Calculations on the saddle point for the gas-phase RhCl₃ + H₂O₂ → Rh(OOH)Cl₂ + HCl protonolysis reaction (singlet pathway) with ωB97X-D3(BJ) yield a magnitude of the imaginary vibrational frequency of 884 cm-1 and a total Hirshfeld charge of the reactant 1 fragment of -0.18 e.

With ωB97X-D3(BJ), we obtain for the transition state of the gas-phase abstraction TiCpCl3 + SiCl3 → TiCpCl2 + SiCl4 (doublet PES) a magnitude of the imaginary vibrational frequency of 34 cm-1, a length of the additional Ti-Si bond between the two reactants of 3.28 angstrom, a Mayer bond order of the extra titanium–silicon bond connecting the two reactant fragments of 0.20, a total Hirshfeld charge of the reactant 1 fragment of 0.02 e and an α minus β electron population on the first reactant's atoms of 0.27.

With ωB97X-D3(BJ), we obtain for the transition state of the gas-phase ligand exchange SiF4 + SiH(CH3)3 → SiHF3 + SiF(CH3)3 (singlet path) a magnitude of the imaginary vibrational frequency of 217 cm-1, a d(Si–Si) of the additional bond between the reactants of 2.84 angstrom, a Mayer bond order of the additional Si–Si bond between the two reactants of 0.19 and a total Hirshfeld charge of the reactant 1 fragment of -0.24 e.

Calculations on the first transition state in the aqueous cleavage of the Hf-O bond of Hf(OH)3-OSi(OH)3 (a cluster model of a silicate of Hf) by H3PO4 (3 further explicit waters, etchant at 1 mol/L, a path on which the metal first binds the new group; at this point: Hf-O forms) with B3LYP-D4/C-PCM yield a magnitude of the imaginary vibrational frequency of 112 cm-1.

Calculations on the Ga(C₂H₅)₃ + CH₃ → Ga(C₂H₄)(C₂H₅)₂ + CH₄ TS (abstraction, gas phase) (doublet PES) with ωB97X-D3(BJ) yield a magnitude of the imaginary vibrational frequency of 1747 cm-1, a total Hirshfeld charge of the reactant 1 fragment of 0.00 e and an α minus β electron population on the first reactant's atoms of 0.50.

Calculations on the transition state of the gas-phase oxidative addition Rh(EtCp) + HF → RhH(EtCp)F (singlet path) with ωB97X-D3(BJ) yield a magnitude of the imaginary vibrational frequency of 876 cm-1 and a total Hirshfeld charge of the reactant 1 fragment of 0.20 e.

With B3LYP-D4/C-PCM, we obtain for the second TS of aqueous Al–O bond scission by the HF/H₃O⁺ pair in AlF₂(H₂O)-OAl(OH)₂(H₂O) (a molecular model of Al₂O₃) (3 further explicit waters, etchant at 1 mol/L, its parts already together, a path on which the metal first binds the new group; at this point: Al-O breaks) a magnitude of the imaginary vibrational frequency of 46 cm-1.

Calculations on the second transition state in the aqueous cleavage of the Y-O bond of YCl2(H2O)-OY(OH)2(H2O) (a cluster model of Y2O3) by HF2⁻ (3 further explicit waters, etchant at 1 mol/L, a path on which the metal first binds the new group; at this point: Y-F forms) with B3LYP-D4/C-PCM yield a magnitude of the imaginary vibrational frequency of 107 cm-1.